With r2SCAN+rVV10, we obtain for the reaction Sn-O + H2 → Sn-H + H-O of one molecule with one Sn-O bond in amorphous ZnSnO3 (at one 2 Å bond picked as typical, with the attacked Sn bonded to 5 O, and the leaving O to 2 Sn and 1 Zn at angles of 126° and 132° to the bond, before the molecule comes) (remark: a learned potential made the glass) a Bader charge on the attacked Sn atom of 2.49 e and a leaving O Bader charge of -1.28 e.